r²SCAN gives Au$_7$Hf$_2$Y in P4/mmm a density of 15.92 g/cm³, an energy above competing phases of 58 meV/atom, a cohesive energy of 4.68 eV/atom and a states at Fermi level of 0.31 per eV per atom. r²SCAN predicts that Bi$_3$Pt$_4$Sb$_5$ in P1 has a density of 11.61 g/cm³, an energy above competing phases of 15 meV/atom, a cohesive energy of 3.94 eV/atom and a states at Fermi level of 0.15 per eV per atom. r²SCAN+rVV10 gives GeSi$_3$C$_4$ in Pmn2$_1$ a density of 3.98 g/cm³, an energy above competing phases of 89 meV/atom and a cohesive energy of 6.32 eV/atom. r²SCAN predicts that Al$_2$Os$_3$Mo in P$\bar{3}$m1 has a density of 14.18 g/cm³, an energy above competing phases of 18 meV/atom, a cohesive energy of 6.54 eV/atom and a states at Fermi level of 0.17 per eV per atom. r²SCAN predicts that Zr$_4$Sc$_2$GeSe$_{12}$ in C2/m has a density of 4.93 g/cm³, an energy above competing phases of 36 meV/atom and a cohesive energy of 4.93 eV/atom. r²SCANh gives ZnB6N6 in P-62m a density of 2.39 g/cm³ and an energy above competing phases of 84 meV/atom. r²SCAN predicts that Zr$_{11}$Pb$_2$N$_{10}$ in P$\bar{3}$m1 has a density of 7.94 g/cm³, an energy above competing phases of 35 meV/atom, a cohesive energy of 6.74 eV/atom and a states at Fermi level of 0.25 per eV per atom. r²SCAN predicts that Al$_{19}$Ti$_3$Zr$_2$Sc$_4$ in P4/mmm has a density of 3.54 g/cm³, an energy above competing phases of 66 meV/atom, a cohesive energy of 4.38 eV/atom and a states at Fermi level of 0.36 per eV per atom. r²SCAN gives Au$_3$Ag$_2$Rb in P6/mmm a density of 11.26 g/cm³, an energy above competing phases of 41 meV/atom, a cohesive energy of 2.95 eV/atom and a states at Fermi level of 0.25 per eV per atom. r²SCAN predicts that Na3Fe2Co10As36 in P-3 has a density of 6.83 g/cm³, an energy above competing phases of 4 meV/atom, a cohesive energy of 3.49 eV/atom and a states at Fermi level of 0.30 per eV per atom. r²SCAN+U gives Magnéli phase Ti6O11 in P-1 a density of 4.24 g/cm³ and an energy above competing phases of 4 meV/atom. r²SCAN predicts that GaZn$_5$Ir$_9$Si$_3$ in P4mm has a density of 15.32 g/cm³, an energy above competing phases of 42 meV/atom, a cohesive energy of 5.35 eV/atom and a states at Fermi level of 0.20 per eV per atom. r²SCAN gives Ti2TcAl in P4/mmm a density of 5.92 g/cm³, an energy above competing phases of -27 meV/atom and a states at Fermi level of 0.35 per eV per atom. r²SCAN+rVV10 predicts that AlLaN in P4/nmm has a density of 5.51 g/cm³, an energy above competing phases of 167 meV/atom, a cohesive energy of 5.37 eV/atom and a states at Fermi level of 0.33 per eV per atom. r²SCAN predicts that Rh$_4$GeAs$_3$ in Pm has a density of 9.53 g/cm³, an energy above competing phases of 7 meV/atom, a cohesive energy of 4.84 eV/atom and a states at Fermi level of 0.40 per eV per atom. r²SCAN predicts that Ta$_8$BaSe$_5$ in Cmmm has a density of 10.96 g/cm³, an energy above competing phases of 60 meV/atom, a cohesive energy of 6.33 eV/atom and a states at Fermi level of 0.55 per eV per atom. r²SCAN+rVV10 gives Be$_2$HgSe$_3$ in Cc a density of 6.20 g/cm³, an energy above competing phases of 45 meV/atom and a cohesive energy of 3.43 eV/atom. r²SCAN gives AlZr$_2$N MAX phase a density of 5.66 g/cm³, an energy above competing phases of 58 meV/atom, a cohesive energy of 6.14 eV/atom and a states at Fermi level of 0.37 per eV per atom. vdW-DF-cx gives WReGa in P4/nmm a density of 16.42 g/cm³, an energy above competing phases of 2 meV/atom and a states at Fermi level of 0.16 per eV per atom. r²SCAN predicts that Cu$_3$NdBa$_2$O$_6$ in P4/mmm has a density of 6.49 g/cm³, an energy above competing phases of -19 meV/atom and a states at Fermi level of 0.12 per eV per atom. r²SCAN gives Mo$_6$Ga$_2$KN$_9$ in P$\bar{6}$m2 a density of 7.75 g/cm³, an energy above competing phases of 214 meV/atom, a cohesive energy of 5.00 eV/atom and a states at Fermi level of 0.28 per eV per atom. r²SCAN predicts that Sc2Fe3Si5 in P4/mnc has a density of 4.95 g/cm³, an energy above competing phases of -7 meV/atom, a cohesive energy of 5.09 eV/atom and a states at Fermi level of 0.36 per eV per atom. As measured, Sc2Fe3Si5 (P4/mnc) has a density of 4.82 g/cm³. r²SCAN predicts that Ag$_{35}$La in P4/mmm has a density of 10.12 g/cm³, an energy above competing phases of 36 meV/atom, a cohesive energy of 2.89 eV/atom and a states at Fermi level of 0.31 per eV per atom. r²SCAN gives ReW$_3$FeCo$_3$Cs$_8$N$_{14}$ in P1 a density of 5.83 g/cm³, an energy above competing phases of 75 meV/atom and a cohesive energy of 4.50 eV/atom. r²SCAN+U gives PaNiLaBaO$_6$ in Pc a density of 7.53 g/cm³ and an energy above competing phases of 96 meV/atom. rev-vdW-DF2 predicts that AlSBr in Pmmn has a density of 2.99 g/cm³ and an energy above competing phases of 155 meV/atom. r²SCAN+U predicts that LiMg2Al2VO8 in Imm2 has a density of 3.42 g/cm³ and an energy above competing phases of 262 meV/atom. r²SCAN+rVV10 gives In$_4$Pt$_3$Cs$_2$Sb in R$\bar{3}$m a density of 8.24 g/cm³, a cohesive energy of 3.66 eV/atom and a states at Fermi level of 0.676 per eV per atom. r²SCAN+rVV10 gives ZnTlLiO$_3$ in C222$_1$ a density of 7.06 g/cm³, an energy above competing phases of 37 meV/atom and a cohesive energy of 3.77 eV/atom. r²SCAN predicts that Ru$_2$MnPa in R$\bar{3}$m has a density of 11.48 g/cm³, an energy above competing phases of 16 meV/atom, a cohesive energy of 5.90 eV/atom and a states at Fermi level of 0.52 per eV per atom. PBEsol predicts that CuCo$_3$Ge$_4$ in Pm has a density of 8.40 g/cm³, an energy above competing phases of 15 meV/atom and a states at Fermi level of 0.31 per eV per atom. r²SCAN gives Be$_3$ZnLiAsTe$_3$ in P3m1 a density of 4.78 g/cm³, an energy above competing phases of 76 meV/atom and a cohesive energy of 3.14 eV/atom.